Crystal	Symmetry	Functional	Remark	Result
ordered Cd$_{0.4}$Hg$_{0.2}$Zn$_{0.4}$S	R3m, no. 160	DFT-PBEsol	without LO-TO splitting	highest-frequency Γ mode without LO–TO splitting 330 cm⁻¹
vacancy-ordered double perovskite Cs$_2$TiBr$_6$	-	optB88-vdW	-	average volume per atom 34.1 Å³/atom
Ti5Ir	P4/mmm	BEEF-vdW	-	average volume per atom 16.4 Å³/atom
LuCuO$_2$	R$\bar{3}$m, no. 166	MS0	-	enthalpy of formation -2.49 eV/atom